First-principles data

Compound; Case; Theory; Remark; Result
the reaction CH2C(O)O* → CHC(O)O* + H* on Ru(10-15); -; harmonic transition-state theory on RPBE//rev-vdW-DF2; -; "decadic logarithm of the forward rate coefficient in s⁻¹ at 200 °C 4.0; decadic logarithm of the forward rate coefficient in s⁻¹ at 300 °C 5.6; decadic logarithm of the forward rate coefficient in s⁻¹ at 400 °C 6.7; log10 of the reverse reaction rate per site in s⁻¹ at unit coverages and 300 °C 7.1"
missing O atom with 2 F atoms added, near the boundary of amorphous SiO₂ on amorphous InGaZnO₄; 2.2 Å deep in a-InGaZnO₄, measured from interface 1; r2SCAN; "one site in one model; a lower structure may be missing; not checked against measurements"; "total detachment energy of 2 F to free atoms, Fermi level at the valence band edge of amorphous InGaZnO₄ 6.59 eV; energy required to remove 2 F as free atoms, with EF at the mid-gap of amorphous InGaZnO₄ 8.10 eV; binding energy of 2 F relative to free atoms (positive = bound), with the Fermi level at the conduction band minimum of amorphous InGaZnO₄ 9.61 eV"